DFT results

hexagonal LaPdAs (P6₃/mmc) | r2SCAN | total solar absorptance of an opaque surface: 54 % | visible light transmittance of a 10 nm film: 27 % | spectral width of the indefinite-permittivity range: 0.00 eV | average interband contribution to Im(ε) in the 800–2500 nm range: 5.1
AgCu2NbSe4 (P-42m) | HSE06 | computed electronic band gap: 2.0 eV
rhombohedral TaNb₂VSe₈ (R3m) | r²SCAN+rVV10 | V/N: 22 Å³/atom
monoclinic Ag₅SnSe₅ (C2/m) | r2SCAN | worst-axis ρ0λ: 48.0 ×10⁻¹⁶ Ω m²
Na2MnSnS4 (C2) | r²SCAN+rVV10 | occupation n_3d per Mn atom: 5.3 | occupied Mn 3d band center relative to the valence band maximum: -2.51 eV | occupation n_5s per Sn atom: 1.2 | occupied Sn 5s band center relative to the valence band maximum: -8.69 eV | occupation n_5p per Sn atom: 2.0 | occupation n_3p per S atom: 4.9
monoclinic YNi₃Cu₉ (C2/m) | r2SCAN | worst-axis ρ0λ: 13.6 ×10⁻¹⁶ Ω m²
NaBa3Os2O9 (P63/mmc) | r2SCAN | computed energy gap Eg in the insulating spin channel: 1.23 eV
NaAg2HCl4 (Fmm2) | r2SCAN | hole eff. mass (c direction): 0.39 m_0 | hole mass along the a-axis: 0.58 m_0